P4/nmm SrHCl(001) on C2/m As2Te3(100) / r2SCAN+rVV10 / interface separation energy 0.201 J m⁻² / shortest distance across the interface 3.51 angstrom / interface dipole barrier 0.0473 eV
LuGa3 [Pm-3m], partner: Mg(0001) / r2SCAN / r2SCAN work of adhesion to Mg(0001) 1.47 J m⁻²
film of cubic C(110) on As$_{2}$Se$_{3}$(010) / r2SCAN+rVV10 / shortest distance across the interface 2.03 angstrom
ordered Ir$_{2}$ZnGa$_{0.5}$Al$_{0.5}$ [P4/mmm] / r2SCAN / average volume per atom 13.5 A^3/atom
NaSi$_{2}$N$_{3}$ [P3$_{1}$] / r2SCAN / formation energy -1.18 eV per atom
junction between In$_{0.1875}$Ga$_{0.8125}$As$_{0.25}$Sb$_{0.75}$ and In$_{0.0625}$Al$_{0.75}$Ga$_{0.1875}$As$_{0.125}$Sb$_{0.875}$, pseudomorphic on GaSb(001) / HSE06 + SOC / band offset CBM(In$_{0.0625}$Al$_{0.75}$Ga$_{0.1875}$As$_{0.125}$Sb$_{0.875}$) − CBM(In$_{0.1875}$Ga$_{0.8125}$As$_{0.25}$Sb$_{0.75}$) 0.828 eV / band offset VBM(In$_{0.1875}$Ga$_{0.8125}$As$_{0.25}$Sb$_{0.75}$) − VBM(In$_{0.0625}$Al$_{0.75}$Ga$_{0.1875}$As$_{0.125}$Sb$_{0.875}$) 0.296 eV / computed E$_{g}$(In$_{0.1875}$Ga$_{0.8125}$As$_{0.25}$Sb$_{0.75}$) 0.313 eV / computed E$_{g}$(In$_{0.0625}$Al$_{0.75}$Ga$_{0.1875}$As$_{0.125}$Sb$_{0.875}$) 1.44 eV
AlSb(110) with a LiI(100) overlayer / r2SCAN+rVV10 with HSE06 band edges / band offset VBM(LiI) − VBM(AlSb) -2.57 eV / band offset CBM(LiI) − CBM(AlSb) 0.837 eV
TaS$_{2}$(0001) on a ScF$_{3}$(110) substrate / r2SCAN+rVV10 with HSE06 band edges (remark: this method failed a lab check: a barrier's change between two metals on one substrate) / electron Schottky barrier 2.91 eV / hole Schottky barrier 5.88 eV
Si(100) with a MgO(100) overlayer, fit 2 / r2SCAN+rVV10 with HSE06 band edges / band offset VBM(MgO) − VBM(Si) -2.71 eV / band offset CBM(MgO) − CBM(Si) 2.87 eV
Ta$_{6}$CN$_{2}$ [P312] / rev-vdW-DF2 / magnetic moment 0.00 Bohr magnetons per atom
Fm-3m NaCl(100) on Fd-3m Si(110), fit 3 / r2SCAN+rVV10 / interface separation energy 0.160 J m⁻² / shortest distance across the interface 3.29 angstrom / interface dipole barrier -0.353 eV
P63/mmc Al5C3N(0001) on I4/mmm Sr2TiO4(001) / r2SCAN+rVV10 with HSE06 band edges / band offset VBM(Al$_{5}$C$_{3}$N) − VBM(Sr$_{2}$TiO$_{4}$) 2.91 eV / band offset CBM(Al$_{5}$C$_{3}$N) − CBM(Sr$_{2}$TiO$_{4}$) 1.68 eV